Simulation summary

monoclinic B8P2As2BiSb3 (space group Pm, monoclinic) by mBEEF (remark: doubtful) => mean electron mass 0.32 electron masses
orthorhombic Rh3Cu3Ni2 (space group Amm2, orthorhombic) by DFT-r2SCAN (remark: doubtful) => volume 12 Å³ per atom
trigonal Ru4IrNi2 (space group P3m1, trigonal), Pt at the Ru position (PtRu) (site 5 of 8), x_Pt = 4.17% by DFT-PBEsol => density of states within about 0.4 eV of the Fermi level 1.159 states/eV per atom
rhombohedral SrTiSb2 (space group R-3m, rhombohedral) by DFT-r2SCAN => density of states within about 0.2 eV of the Fermi level 0.310 states/eV per atom, mean Fermi velocity 4.300 10⁵ m/s
(110) orthorhombic SnGe2Se2Te surface (space group Cmc2_1, orthorhombic), 5.7-Å-thick slab by DFT-HSE06 => surface energy 0.0 J/m²
La2Pd3Zn6 (space group P-62m) by PET-OMat-S (machine-learned potential) => shear modulus (Hill average) 16.06 GPa, Young's modulus (Hill average) 44.83 GPa, elastic constant C11 97.18 GPa, elastic constant C12 61.73 GPa, elastic constant C13 60.12 GPa, elastic constant C33 86.02 GPa
Ti3TaC (space group C2/m), F substituting for C, 1 in 6 by PET-MAD-S 1.6 (machine-learned potential) => substitution energy -1.9 eV
(11-20) rhombohedral Ca2AsI surface (space group R-3m, rhombohedral), 8.7-Å-thick slab by DFT-HSE06 => mean distance to the nearest neighbour 2.933 Å, distance between the film's outermost nuclei 6.680 Å, shortest distance between two atoms 2.806 Å
(001) tetragonal Ti2Sn surface (space group I4/mmm, tetragonal), 13.5-Å-thick slab by BEEF-vdW => work function 3.7 eV
MgPb6S7 (space group P-1), Sb substituting for S (site 4 of 4), 1 in 14 by PET-OMAD-S (machine-learned potential) => substitution energy 2.2 eV
(11-20) rhombohedral Pb2TaRuO6 surface (space group R-3, rhombohedral), 5.6-Å-thick slab by DFT-HSE06 => largest spin moment on one atom 0.571 μB
monoclinic Mg2Hg2ZnCd3S8 (space group Pm, monoclinic) by DFT-HSE06 => energy of mixing from MgHgZn2S4 and MgHgCd2S4 in the R3m structure 2.007 meV/atom
(110) tetragonal Zr4NbPd3 surface (space group P4/mmm, tetragonal), 4.8-Å-thick slab by HSEsol => calculated band gap 0.0 eV
AgCu8In3 (space group Cm), neutral Cu vacancy (site 2 of 4), 36-atom cell by DFT-r2SCAN => density of states within about 0.4 eV of the Fermi level 0.368 states/eV per atom
(101) tetragonal LuPb2 surface (space group I4/mmm, tetragonal), 7.3-Å-thick slab by DFT-HSE06 => calculated band gap 0.0 eV
monoclinic TaW3SSe7 (space group Cm, monoclinic), neutral Se vacancy (VSe) (site 2 of 7), 24-site supercell by GFN1-xTB (tight binding) (remark: doubtful: the cells may differ in a second way, such as a distortion that only some of them made, so their differences needn't come from the stated change) => density of states within about 0.4 eV of the Fermi level 0.103 states/eV per atom